Computed values

Within SevenNet-l3i5 (machine-learned potential), tetragonal AlNiCu4 intermetallic (P4/mmm) (remark: without LO-TO splitting) is found to have a maximum zone-center phonon frequency (no LO-TO splitting) of 244 cm-1.
orthorhombic scandium gallium aluminum nitride (ScGaAl2N4) (Cmmm) (+1.5% uniaxial strain along [100], other dimensions held) was studied in r²SCAN (remark: without LO-TO splitting), where its maximum zone-center phonon frequency (no LO-TO splitting) equals 748 cm-1.
tetragonal AcAgPH (P4/nmm) was studied in SevenNet-0 (machine-learned potential) (remark: without LO-TO splitting), where its maximum zone-center phonon frequency (no LO-TO splitting) equals 912 cm-1.
NiPtF6 (R-3) (-0.75% biaxial strain in the (10-10) plane) was studied in HSE (remark: without LO-TO splitting), where its maximum zone-center phonon frequency (no LO-TO splitting) equals 643 cm-1.